With HSE06 hybrid DFT, we obtain for Ba3(PO4)2 in P21/c, no. 14 a calculated Eg (direct) of 5.87 eV and a calculated electronic band gap Eg with SOC included of 5.81 eV.
With HSE06 hybrid DFT, we obtain for ZnFeSi2O6 in C2/c, no. 15 a calculated Eg (direct) of 3.20 eV.